Simulation summary

α-cristobalite SiO2(101) with 4.9 Si-CH3 per nm², etch step (*O)3Si(CH3) + HF(g) → (*O)2SiF(CH3) + *OH (HF breaking the Si-O back bond), 1.63 nm² cell by HSE06-D3(BJ)//r2SCAN+rVV10 (remark: the saddle covers only a later part of the step) → calculated gap of the thin slab with its surface states (at the transition state) 7.01 eV